DD-r2SCAN gives a Mg–Hf defect pair (Mg_Si–Hf_Si) in beta-Si₃N₄ (spin-polarized, total moment 1 μB at charge state -1 and 0 μB at charge state -2) (remark: such barriers missed their lab check, and real ones can be far lower) a Marcus barrier for valence-band hole capture by the -2 charge state of 0.42 eV.
HISS gives a vacancy–Al defect pair (v_Si–Al_Si) in 4H-SiC (hexagonal and quasi-cubic Si sites, net spin 1 μB at charge 0 and 2 μB at charge -1, metastable configuration at charge 0) (remark: the same atoms are lower as another defect; may be a broken-symmetry spin state; the spin is unsure; the pair isn't bound at some charges; such barriers missed their lab check, and real ones can be far lower) a Marcus barrier for valence-band hole capture by the -1 charge state of 0.06 eV.
HSE predicts that a Cr–Au defect pair (Crᵢ–Au_Si) in Si (spin-polarized, total moment 2 μB at charge state +1 and 3 μB at charge state 0) (remark: may be a broken-symmetry spin state; such barriers missed their lab check, and real ones can be far lower) has an activation barrier for capture of an electron at charge +1, Marcus model of 2.11 eV, a classical barrier to hole trapping by the defect in charge state 0, from configuration-coordinate curves of 0.09 eV and a Marcus barrier for valence-band hole capture by the 0 charge state of 0.08 eV.
HSE predicts that a substitutional C impurity at the O site in hexagonal La₂O₃ (space group No. 164) (N↑ − N↓ equivalent to 0 μB at q = +6 and 1 μB at q = +5, higher-lying local minimum at q = +5) (remark: it has rearranged away from the named sites; one charge is never the lowest (negative U); an unsure charge correction; one vibration describes it poorly; the host also self-traps holes; such barriers missed their lab check, and real ones can be far lower) has a Marcus barrier for valence-band hole capture by the +5 charge state of 1.15 eV.
DD-r2SCAN gives Mg on Ga's site next to a vacancy of Ga in wurtzite GaN (space group P63mc) (net spin 3 μB at charge -1 and 2 μB at charge -2) (remark: the spin is unsure; the pair isn't bound at some charges; such barriers missed their lab check, and real ones can be far lower) an activation barrier for capture of an electron at charge -1, Marcus model of 0.60 eV.
HSE gives a substitutional N impurity at the O site in baddeleyite (ZrO₂) (3-coordinate O site, mean O–Zr bond length 2.09 Å, spin-only moments 1 μB (charge +4) and 0 μB (charge +3), charge +3 in a higher-lying local minimum) (remark: it has rearranged away from the named sites; one charge is never the lowest (negative U); the host also self-traps holes; such barriers missed their lab check, and real ones can be far lower) a Marcus barrier for valence-band hole capture by the +3 charge state of 0.00 eV.
HSE predicts that a missing Ga atom in GaP (spin-polarized, total moment 2 μB at charge state -1 and 1 μB at charge state -2) (remark: the carrier changes its orbital on the way; such barriers missed their lab check, and real ones can be far lower) has an activation barrier for capture of an electron at charge -1, Marcus model of 1.76 eV and a Marcus barrier for valence-band hole capture by the -2 charge state of 0.44 eV.
DD-r2SCAN predicts that a substitutional Co impurity at the In site in bixbyite In₂O₃ (space group No. 206) (at the In site with 6 O neighbors (average distance 2.18 Å), spin moment 4 μB in the 0 charge state and 3 μB in the -1 charge state) (remark: the carrier changes its orbital on the way; a real capture probably passes through an excited state; the host also self-traps holes; such barriers missed their lab check, and real ones can be far lower) has a Marcus barrier for valence-band hole capture by the -1 charge state of 0.62 eV.
HISS gives C on O's site in HfO2 (space group Pca21) (on the O site with 4 Hf neighbours at a mean 2.18 Å, net spin 0 μB at charge +2 and 1 μB at charge +1, in a metastable form at charge +1) (remark: it has rearranged away from the named sites; such barriers missed their lab check, and real ones can be far lower) an activation barrier for capture of an electron at charge +2, Marcus model of 0.05 eV.
HSE predicts that a substitutional Tc impurity at the Ti site in tetragonal SrTiO₃ (spin-polarized, total moment 0 μB at charge state +3 and 1 μB at charge state +2) (remark: the carrier changes its orbital on the way; depends on the cell's size; may include a distortion of the host itself; such barriers missed their lab check, and real ones can be far lower) has an activation barrier for capture of an electron at charge +3, Marcus model of 0.45 eV, a classical barrier to hole trapping by the defect in charge state +2, from configuration-coordinate curves of 0.02 eV and a Marcus barrier for valence-band hole capture by the +2 charge state of 0.02 eV.
r²SCAN gives a vacancy–Mg defect pair (v_O–Mg_Hf) in ordered Hf₀.₅Zr₀.₅O₂ (space group No. 7) (on the O sublattice with 2 Hf and 1 Zr neighbours, average bond length 2.11 Å, total magnetization 0 μB for q = +2 and 1 μB for q = +1) (remark: one charge is never the lowest (negative U); one vibration describes it poorly; the host also self-traps holes; from an extrapolated curve; such barriers missed their lab check, and real ones can be far lower) a Marcus barrier for valence-band hole capture by the +1 charge state of 0.66 eV.
HISS predicts that Ge on Al's site next to a vacancy of N in wurtzite AlN (space group P63mc) (net spin 0 μB at charge +2 and 1 μB at charge +1) (remark: such barriers missed their lab check, and real ones can be far lower) has an activation barrier for capture of an electron at charge +2, Marcus model of 0.89 eV, a classical barrier to hole trapping by the defect in charge state +1, from configuration-coordinate curves of 2.42 eV and a Marcus barrier for valence-band hole capture by the +1 charge state of 1.49 eV.